Ti [P63/mmc], N interstitial migration, in the fastest direction, within the (001) plane, under 1 bar each of NH3 and H2, as if the solution stayed dilute and no compound formed; RPBE + harmonic transition-state theory on rescaled r2SCAN geometries and vibrations (remark: the same calculation in r2SCAN missed its lab check on diffusivities; beyond the dilute limit, so only a formal value); log₁₀[Φ/(atoms m⁻¹ s⁻¹)] at 100 °C: 32.3; log₁₀[Φ/(atoms m⁻¹ s⁻¹)] at 400 °C: 28.8; log₁₀[Φ/(atoms m⁻¹ s⁻¹)] at 800 °C: 27.3
Ni2Al3 [P-3m1], P interstitial migration, at rest P takes a site of Al and pushes that atom out, in the fastest direction, within the (001) plane, under 1 bar of P2, as if the solution stayed dilute and no compound formed; r2SCAN + harmonic transition-state theory (remark: not checked against measurements; one saddle of the network is mostly a move of host atoms, with an assumed prefactor); log₁₀[Φ/(atoms m⁻¹ s⁻¹)] at 100 °C: 5.0; log₁₀[Φ/(atoms m⁻¹ s⁻¹)] at 400 °C: 10.8; log₁₀[Φ/(atoms m⁻¹ s⁻¹)] at 800 °C: 13.5
CoSi [P213], P interstitial migration, at rest P takes a site of Si and pushes that atom out, under 1 bar each of PH3 and H2, as if the solution stayed dilute and no compound formed; r2SCAN+rVV10 + harmonic transition-state theory on rescaled r2SCAN geometries and vibrations (remark: not checked against measurements; one hop wasn't confirmed by a DFT saddle, so a barrier may be higher; reaching this path from the most stable site may cost more); log₁₀[Φ/(atoms m⁻¹ s⁻¹)] at 100 °C: -66.2; log₁₀[Φ/(atoms m⁻¹ s⁻¹)] at 400 °C: -26.6; log₁₀[Φ/(atoms m⁻¹ s⁻¹)] at 800 °C: -8.1
Co [Fm-3m], Br interstitial migration, ferromagnetic, on the way Br takes a site of Co and pushes that atom out, under 1 bar each of HBr and H2, as if the solution stayed dilute and no compound formed; PBEsol + harmonic transition-state theory on rescaled RPBE geometries and vibrations (remark: not checked against measurements; the small cell strains the interstitial, raising its energy; the small cell strains the saddle, raising its energy; one saddle of the network is mostly a move of host atoms, with an assumed prefactor); log₁₀[Φ/(atoms m⁻¹ s⁻¹)] at 100 °C: -78.2; log₁₀[Φ/(atoms m⁻¹ s⁻¹)] at 400 °C: -35.2; log₁₀[Φ/(atoms m⁻¹ s⁻¹)] at 800 °C: -15.2
Zr [P63/mmc], C migration by the interstitial mechanism, in the fastest direction, within the (001) plane, under 1 bar each of CH4 and H2, as if the solution stayed dilute and no compound formed; PBEsol + harmonic transition-state theory on rescaled r2SCAN geometries and vibrations (remark: the same calculation in r2SCAN missed its lab check on diffusivities; beyond the dilute limit, so only a formal value); log₁₀[Φ/(atoms m⁻¹ s⁻¹)] at 100 °C: 11.9; log₁₀[Φ/(atoms m⁻¹ s⁻¹)] at 400 °C: 19.1; log₁₀[Φ/(atoms m⁻¹ s⁻¹)] at 800 °C: 22.7
Ni [Fm-3m], S interstitial migration, ferromagnetic, under 1 bar of S2, as if the solution stayed dilute and no compound formed; RPBE + harmonic transition-state theory (remark: not checked against measurements); log₁₀[Φ/(atoms m⁻¹ s⁻¹)] at 100 °C: -15.9; log₁₀[Φ/(atoms m⁻¹ s⁻¹)] at 400 °C: -0.6; log₁₀[Φ/(atoms m⁻¹ s⁻¹)] at 800 °C: 6.5
Mo3Si [Pm-3n], N interstitial migration, under 1 bar each of NH3 and H2, as if the solution stayed dilute and no compound formed; r2SCAN + harmonic transition-state theory (remark: not checked against measurements); log₁₀[Φ/(atoms m⁻¹ s⁻¹)] at 100 °C: -27.0; log₁₀[Φ/(atoms m⁻¹ s⁻¹)] at 400 °C: -4.3; log₁₀[Φ/(atoms m⁻¹ s⁻¹)] at 800 °C: 6.5
NbC [Fm-3m], N migration by the interstitial mechanism, under 1 bar each of NH3 and H2, as if the solution stayed dilute and no compound formed; PBEsol + harmonic transition-state theory on rescaled r2SCAN geometries and vibrations (remark: not checked against measurements; the defect's cell may have distorted, which slightly raises its energy; the barrier differs much at the rougher settings that chose the path); log₁₀[Φ/(atoms m⁻¹ s⁻¹)] at 100 °C: -50.7; log₁₀[Φ/(atoms m⁻¹ s⁻¹)] at 400 °C: -17.4; log₁₀[Φ/(atoms m⁻¹ s⁻¹)] at 800 °C: -1.8
ZrSi2 [Cmcm], O migration by the interstitial mechanism, in the fastest direction, along [100], under 1 bar of O2, as if the solution stayed dilute and no compound formed; PBEsol + harmonic transition-state theory on rescaled r2SCAN geometries and vibrations (remark: not checked against measurements; an unconverged hop may be higher; beyond the dilute limit, so only a formal value); log₁₀[Φ/(atoms m⁻¹ s⁻¹)] at 100 °C: 24.4; log₁₀[Φ/(atoms m⁻¹ s⁻¹)] at 400 °C: 21.5; log₁₀[Φ/(atoms m⁻¹ s⁻¹)] at 800 °C: 20.1
TiB2 [P6/mmm], F interstitial migration, in the fastest direction, within the (001) plane, under 1 bar each of HF and H2, as if the solution stayed dilute and no compound formed; RPBE + harmonic transition-state theory on rescaled r2SCAN geometries and vibrations (remark: not checked against measurements); log₁₀[Φ/(atoms m⁻¹ s⁻¹)] at 100 °C: -89.1; log₁₀[Φ/(atoms m⁻¹ s⁻¹)] at 400 °C: -41.5; log₁₀[Φ/(atoms m⁻¹ s⁻¹)] at 800 °C: -19.4
WC [P-6m2], N migration by the interstitial mechanism, at rest N takes a site of C and pushes that atom out, in the fastest direction, nearly isotropic, under 1 bar each of NH3 and H2, as if the solution stayed dilute and no compound formed; PBEsol + harmonic transition-state theory on rescaled r2SCAN geometries and vibrations (remark: not checked against measurements; a lower path may have been missed); log₁₀[Φ/(atoms m⁻¹ s⁻¹)] at 100 °C: -71.0; log₁₀[Φ/(atoms m⁻¹ s⁻¹)] at 400 °C: -28.5; log₁₀[Φ/(atoms m⁻¹ s⁻¹)] at 800 °C: -8.6
Ti5Si3 [P63/mcm], Ar interstitial migration, in the fastest direction, along [001], under 1 bar of Ar, as if the solution stayed dilute and no compound formed; PBEsol + harmonic transition-state theory on rescaled r2SCAN geometries and vibrations (remark: not checked against measurements; one saddle of the network is mostly a move of host atoms, with an assumed prefactor); log₁₀[Φ/(atoms m⁻¹ s⁻¹)] at 100 °C: -74.1; log₁₀[Φ/(atoms m⁻¹ s⁻¹)] at 400 °C: -34.6; log₁₀[Φ/(atoms m⁻¹ s⁻¹)] at 800 °C: -16.3
CoSi2 [Fm-3m], F interstitial migration, under 1 bar each of HF and H2, as if the solution stayed dilute and no compound formed; RPBE + harmonic transition-state theory on rescaled r2SCAN geometries and vibrations (remark: not checked against measurements; reaching this path from the most stable site may cost more); log₁₀[Φ/(atoms m⁻¹ s⁻¹)] at 100 °C: -32.7; log₁₀[Φ/(atoms m⁻¹ s⁻¹)] at 400 °C: -10.0; log₁₀[Φ/(atoms m⁻¹ s⁻¹)] at 800 °C: 0.6
MoN [Pnma], F interstitial migration, in the fastest direction, along [010], under 1 bar of F2, as if the solution stayed dilute and no compound formed; r2SCAN + harmonic transition-state theory (remark: not checked against measurements; the defect's cell may have distorted, which slightly raises its energy; the small cell strains the saddle, raising its energy); log₁₀[Φ/(atoms m⁻¹ s⁻¹)] at 100 °C: -24.9; log₁₀[Φ/(atoms m⁻¹ s⁻¹)] at 400 °C: -6.1; log₁₀[Φ/(atoms m⁻¹ s⁻¹)] at 800 °C: 2.7
VSi2 [P6222], B migration by the interstitial mechanism, in the fastest direction, along [001], under 1 bar each of B2H6 and H2, as if the solution stayed dilute and no compound formed; RPBE + harmonic transition-state theory on rescaled r2SCAN geometries and vibrations (remark: not checked against measurements; reaching this path from the most stable site may cost more); log₁₀[Φ/(atoms m⁻¹ s⁻¹)] at 100 °C: -18.6; log₁₀[Φ/(atoms m⁻¹ s⁻¹)] at 400 °C: 2.0
ZrB2 [P6/mmm], F interstitial migration, in the fastest direction, within the (001) plane, under 1 bar of F2, as if the solution stayed dilute and no compound formed; r2SCAN+rVV10 + harmonic transition-state theory on rescaled r2SCAN geometries and vibrations (remark: not checked against measurements); log₁₀[Φ/(atoms m⁻¹ s⁻¹)] at 100 °C: -35.4; log₁₀[Φ/(atoms m⁻¹ s⁻¹)] at 400 °C: -11.7; log₁₀[Φ/(atoms m⁻¹ s⁻¹)] at 800 °C: -0.7